At the HSE06 (relaxed in HSE06) + transition-state theory with r2SCAN prefactors level, a H2 molecule at an interstitial site in amorphous InGaZnO with an In:Ga:Zn ratio of 5:1:3 (average over sites adjacent to voids) (remark: a learned potential made the glass; not checked against measurements) shows a log10 rate of the lowest-barrier H2 diffusion hop, in s⁻¹, charge state 0, T = 100 °C of -2.4, a log10 rate of the lowest-barrier H2 diffusion hop, in s⁻¹, charge state 0, T = 250 °C of 1.8 and a log10 rate of the lowest-barrier H2 diffusion hop, in s⁻¹, charge state 0, T = 400 °C of 4.2.

At the r2SCAN level, Ta grain-boundary diffusion in the (10-13)[1-210] symmetric tilt GB of HCP Ru (remark: this method missed its lab check) shows a sum of migration energy along [1-210] and any defect formation energy of 3.45 eV, a sum of migration energy along [30-3-2] and any defect formation energy of 5.04 eV, an activation energy in the easiest direction minus the bulk value of -1.64 eV and a Qgb − Qv + E_seg (minimum over directions, E_seg < 0 for segregation) of -2.22 eV.